DFT results

At the RPBE level, the (11-20) surface of InPd<sub>2</sub>Ce in P6<sub>3</sub>/mmc, no. 194 shows an adsorption energy of whole N2 in RPBE of -0.09 eV.
At the r2SCAN+rVV10 level, PdAs2 in Pa-3 shows a formation energy of -0.4 eV/atom.